compound, symmetry, functional, maximum on-site magnetic moment [μB], magnetization [T], ferromagnetic stabilization energy relative to the lowest competing magnetic order [meV per magnetic atom]
tetragonal PdV4O9, "P4/n, no. 85", r²SCAN+U, 0.69, 0.00, -83.3